Computed values

1. m-HfO₂, C–Si complex (C_O–Si_Hf), 3-fold Hf-coordinated O site, mean distance 2.08 Å, total magnetic moment 1 μB for q = +3 and 0 μB for q = +2: HISS (remark: it has rearranged away from the named sites; such barriers missed their lab check, and real ones can be far lower) classical barrier to electron trapping by the defect in charge state +3, from configuration-coordinate curves 0.70 eV, ΔE_b for e⁻ capture (Marcus), initial charge state +3 0.48 eV
2. α-cristobalite SiO2(101) with 4.9 single silanols per nm², reaction O-Si(SiCl3)Cl2* + Me2NNH2 → O-Si(SiCl3)Cl(NHNMe2)* + HCl (co-reactant's ligand exchange; following O-H* + Si2Cl6 → O-Si(SiCl3)Cl2* + HCl; the grafted Si is bonded to one O of the surface; SiCl3 = trichlorosilyl), 1.63 nm² cell: r2SCAN+rVV10 position of the slab's highest filled level on the vacuum scale prior to the reaction step -7.78 eV, slab LUMO energy relative to vacuum before the reaction step -1.76 eV, highest occupied level of the slab relative to the vacuum level after the reaction and removal of any gaseous product -6.23 eV, slab LUMO energy relative to vacuum after the reaction step (any gaseous product removed) -1.48 eV
3. initially bare Al(111), then modified (added O: 10.9 per nm²), recoil ejection of Al from the surface, kick along the outward normal to the Al atom, which has 9 Al-Al and 3 Al-O bonds to the surface and lies 0.68 Å below the highest atom, 0.83 nm² cell at 0 K: RPBE on r2SCAN geometries (remark: the same calculation in r2SCAN missed its lab check on differences between elements' cohesive energies) vertical dissociation energy for removing a neutral aluminum atom at fixed geometry 6.62 eV
4. wurtzite GaN, F–F complex (F_N–F_N), charge +1, spin 1/2, about C1 symmetry, nucleus: Ga with 3 N at 1.97 to 1.99 Å and 1 Ga at 2.51 Å, 3.13 Å from the atom with the most spin: PBEsol on HSE06 geometries (remark: this charge is never the stable one; the isotropic part lacks core polarization) gallium-69 contact hyperfine constant 144 MHz, b(⁶⁹Ga) (axial hf term, A∥ = a + 2b) 17.7 MHz